formula  symmetry  case  theory  remark  result
rock-salt NbC  Fm$\bar{3}$m, #225  -  DFT (LDA)  -  density of states within about 0.4 eV of the Fermi level 0.358 states/eV per atom
AgAu3Hg4S4  P-1  -  DFT-r2SCAN  doubtful: the cell and its end members may not have kept one structure  energy of mixing from AuHgS and AgHgS in the C2/m structure -0.231 meV/atom
NiIn$_{2}$  Fm$\bar{3}$m, #225  -  PBEsol+DMFT  -  largest lasting moment of a d shell in the paramagnet 0.036 μB; largest instantaneous moment of a d shell 0.942 μB; mass enhancement of the quasiparticles 1.140
Ag$_{4}$CuIn$_{3}$  P3m1, #156  (11$\bar{2}$0) surface plane, 7.7-Å-thick slab  HSE12s  -  work function 4.06 eV